Computed values

- Y4Al4O11 [P1]: Boltzmann equation in r2SCAN share of the lattice thermal conductivity that is tunnelling between modes at 600 K by the Boltzmann equation in r2SCAN 22.00 %, ratio of the best direction's lattice thermal conductivity to the worst's at 600 K by the Boltzmann equation in r2SCAN 1.33, lattice thermal conductivity in its worst direction at 600 K by the Boltzmann equation in r2SCAN 3.94 W/(m K), mean width of the phonons, as a share of their frequency, at 600 K by the Boltzmann equation in r2SCAN 3.80 %, mean lattice thermal conductivity in r2SCAN at 600 K 4.67 W/(m K)